At the r2SCAN meta-GGA level, CaAu₂Zn₄ [P4₂/mnm] shows an electric field gradient (EFG) Vzz at gold nuclei of 31.7 ×10²¹ V/m² and an Au-site field-gradient asymmetry parameter of 0.13.
At the r2SCAN meta-GGA level, Ba₁₂IrAu₆ [R-3] shows an electric field gradient (EFG) Vzz at iridium nuclei of -7.10 ×10²¹ V/m², an Ir-site field-gradient asymmetry parameter of 0.00, an abs(CQ) for Ir of 140 MHz, a highest Ir NQR frequency of 70.0 MHz, an electric field gradient (EFG) Vzz at gold nuclei of 13.6 ×10²¹ V/m² and an Au-site field-gradient asymmetry parameter of 0.77.
According to r2SCAN+rVV10, K2OsCOBr5 [Pnma] has an electric field gradient (EFG) Vzz at osmium nuclei of -60.5 ×10²¹ V/m² and an Os-site field-gradient asymmetry parameter of 0.06.
At the r2SCAN meta-GGA level, Sr2Au3Sn6 [P-62m] shows an electric field gradient (EFG) Vzz at gold nuclei of -6.19 ×10²¹ V/m² and an Au-site field-gradient asymmetry parameter of 0.62.
According to r2SCAN meta-GGA, Pt₂Ag₂Au₃ [C2/m] has an electric field gradient (EFG) Vzz at platinum nuclei of 1.28 ×10²¹ V/m² and a Pt-site field-gradient asymmetry parameter of 0.37.
At the r2SCAN+rVV10 level, Pb₅AuCl₁₂ [C2/m] shows an electric field gradient (EFG) Vzz at gold nuclei of 4.49 ×10²¹ V/m², an Au-site field-gradient asymmetry parameter of 0.39, an abs(CQ) for Au of 59.4 MHz and a highest Au NQR frequency of 30.4 MHz.
According to r2SCAN meta-GGA, Ti₈Au₂C₃N₃ [P-3m1] has an electric field gradient (EFG) Vzz at gold nuclei of -34.1 ×10²¹ V/m², an Au-site field-gradient asymmetry parameter of 0.00, an abs(CQ) for Au of 451 MHz and a highest Au NQR frequency of 225 MHz.
According to r2SCAN meta-GGA, SrIr6Ge3Si [P-6m2] has an electric field gradient (EFG) Vzz at silicon nuclei of 1.03 ×10²¹ V/m².
According to r2SCAN meta-GGA, CaIrCuSi₂ [I-4m2] has an electric field gradient (EFG) Vzz at iridium nuclei of -13.4 ×10²¹ V/m² and an Ir-site field-gradient asymmetry parameter of 0.00.
According to r2SCAN meta-GGA, CoIr₂ [P-3m1] has an electric field gradient (EFG) Vzz at iridium nuclei of 2.61 ×10²¹ V/m² and an Ir-site field-gradient asymmetry parameter of 0.00.
At the r2SCAN meta-GGA level, Fe₂IrSi [P4mm] shows an electric field gradient (EFG) Vzz at iridium nuclei of -7.79 ×10²¹ V/m², an Ir-site field-gradient asymmetry parameter of 0.00, an abs(CQ) for Ir of 154 MHz and a highest Ir NQR frequency of 76.9 MHz.
At the r2SCAN meta-GGA level, Pt2TaGa [P63/mmc] shows an electric field gradient (EFG) Vzz at platinum nuclei of -1.70 ×10²¹ V/m² and a Pt-site field-gradient asymmetry parameter of 0.00.
At the r2SCAN meta-GGA level, SrAuZn₂Si [I4mm] shows an electric field gradient (EFG) Vzz at gold nuclei of -18.8 ×10²¹ V/m² and an Au-site field-gradient asymmetry parameter of 0.00.
According to r2SCAN meta-GGA, La₄Pt₂In₅ [P2/m] has an electric field gradient (EFG) Vzz at platinum nuclei of 34.8 ×10²¹ V/m² and a Pt-site field-gradient asymmetry parameter of 0.35.
According to r2SCAN meta-GGA, HfIrSn [P-62m] has an electric field gradient (EFG) Vzz at hafnium nuclei of -9.61 ×10²¹ V/m², a Hf-site field-gradient asymmetry parameter of 0.77 and an abs(CQ) for Hf of 783 MHz.
According to r2SCAN meta-GGA, Hf2AgAu [P4mm] has an electric field gradient (EFG) Vzz at gold nuclei of -18.7 ×10²¹ V/m², an Au-site field-gradient asymmetry parameter of 0.00, an abs(CQ) for Au of 247 MHz and a highest Au NQR frequency of 124 MHz.